Computed values

1. Ga3AlPBi3 in Pmm2: GGA-PBEsol lowest zone-center optical phonon frequency (negative if imaginary) 27.81 cm-1
2. Si2Se3 in P-31m: rev-vdW-DF2 lowest zone-center optical phonon frequency (negative if imaginary) 60.35 cm-1, reflectivity at 589 nm 38.01 %, optical constant n at 589 nm 3.986, k at 589 nm 0.928, optical constant n at 193 nm 1.763, k at 193 nm 2.636
3. Ni5PdGe3 in Amm2, no. 38: MACE-MPA-0 (machine-learned potential) (remark: doubtful: it relaxed to a cell whose proportions differ from the given one's by over 8%) lowest zone-center optical phonon frequency (negative if imaginary) 89.93 cm-1
4. Au2Pb5 in R-3m, no. 166: MACE-MPA-0 (machine-learned potential) lowest zone-center optical phonon frequency (negative if imaginary) 27.40 cm-1
5. Ta4SnC2As in P-6m2, no. 187: GGA-PBEsol lowest zone-center optical phonon frequency (negative if imaginary) 70.53 cm-1
6. Zr2NbMo3 in R-3m: HSE lowest zone-center optical phonon frequency (negative if imaginary) 168.1 cm-1
7. Mo4AuGeC2 in P-6m2, no. 187: r²SCAN lowest zone-center optical phonon frequency (negative if imaginary) 58.72 cm-1
8. C10H12N2 in Cc, no. 9, under an applied pressure of 1 GPa: r2SCAN+D3(BJ) lowest zone-center optical phonon frequency (negative if imaginary) 23.77 cm-1
9. Li6UO6 in R-3m, no. 166, (0001)-plane biaxial strain: +2%: GGA-PBEsol lowest zone-center optical phonon frequency (negative if imaginary) 56.04 cm-1, average high-frequency dielectric constant 3.199, orientationally averaged refractive index in the long-wavelength limit 1.788, optical anisotropy Δn (ne − no) -0.079
10. YSiTe3 in P-31m, no. 162: MACE-MPA-0+D3(BJ) (machine-learned potential) lowest zone-center optical phonon frequency (negative if imaginary) 21.60 cm-1
11. Sr4Se3 in R-3m, no. 166: HSE lowest zone-center optical phonon frequency (negative if imaginary) 43.85 cm-1
12. Cu8Ga in I4/mmm, no. 139: GFN1-xTB (tight binding) lowest zone-center optical phonon frequency (negative if imaginary) 21.21 cm-1
13. BaSrZr2O6 in R3m, no. 160: SevenNet-0 (machine-learned potential) lowest zone-center optical phonon frequency (negative if imaginary) -125.1 cm-1
14. Sc3Se2S2 in C2/m, no. 12: MACE-MPA-0 (machine-learned potential) lowest zone-center optical phonon frequency (negative if imaginary) 104.2 cm-1
15. Ca2NiCu3Ga4 in P-4m2, no. 115: MACE-MPA-0 (machine-learned potential) lowest zone-center optical phonon frequency (negative if imaginary) 41.55 cm-1
16. PbZn3S2Se2 in Cmm2, no. 35: PBEsol+D3(BJ) (remark: doubtful: it relaxed to a cell whose proportions differ from the given one's by over 8%) lowest zone-center optical phonon frequency (negative if imaginary) 37.26 cm-1
17. C8H32B6CrO2 in P2_1/c, no. 14, under an applied pressure of 6 GPa: r2SCAN+rVV10 (remark: not the ground state) lowest zone-center optical phonon frequency (negative if imaginary) 20.14 cm-1
18. C22H14N2 in P2_1/c, no. 14, under an applied pressure of 1.5 GPa: PET-MAD-S 1.6+D3(BJ) (machine-learned potential) lowest zone-center optical phonon frequency (negative if imaginary) 44.32 cm-1
19. Ta2Ru4NiRh in P4/mmm, no. 123: SevenNet-0 (machine-learned potential) lowest zone-center optical phonon frequency (negative if imaginary) 64.08 cm-1
20. V2Co3Cu in Amm2, no. 38: PET-OMat-S (machine-learned potential) lowest zone-center optical phonon frequency (negative if imaginary) 19.03 cm-1
21. Y4PtNi3 in I4/mmm, no. 139: GGA-PBEsol lowest zone-center optical phonon frequency (negative if imaginary) 45.46 cm-1
22. Mg4Pd3Cu in R-3m, no. 166: GGA-PBEsol lowest zone-center optical phonon frequency (negative if imaginary) 84.17 cm-1
23. CsLiCdF6 in P-31c: PET-MAD-S 1.6 (machine-learned potential) lowest zone-center optical phonon frequency (negative if imaginary) 35.17 cm-1
24. SrAgAs in Immm, no. 71: HSE lowest zone-center optical phonon frequency (negative if imaginary) 45.06 cm-1